Task: estimate the r²SCAN+rVV10//rev-vdW-DF2 result for the reaction MoO2F2* → MoO2F* + F* on Mo(111) (remark: this method puts whole depositions too far uphill).
Answer: reaction energy with each species adsorbed separately -0.31 eV